DFT results

| compound | space group | theory | c44 [GPa] | Poisson's ratio ν_H in the Hill approximation | speed of sound (longitudinal, polycrystalline) [km/s] | transverse wave speed c_T in a polycrystalline solid [km/s] | θ_D^el [K] |
|---|---|---|---|---|---|---|---|
| V2Fe | P-3m1 | SevenNet-l3i5 (machine-learned potential) | 48.26 | 0.328 | 5.532 | 2.799 | 404.5 |